Simulation summary

rev-vdW-DF2 gives the band of the C-C stretch of CH bonded to two C and Zr (the lower in wavenumber of 2 such; one mode per cell) at the reacting site after the step O-SiMe3* + ZrCp(NMe2)3 → O-Zr(C5H5)(NMe2)2* + SiMe3(NMe2) (earlier: SiMe3(NMe2) binds at O-H and loses NMe2 as HNMe2) on (101) surface of α-cristobalite SiO2 with 4.9 Q³ silanols/nm² (cell area 1.6 nm²) (remark: such values missed their lab check in r2SCAN+rVV10; the product may have lower forms) a vibrational frequency in the harmonic approximation of 1125 cm^-1.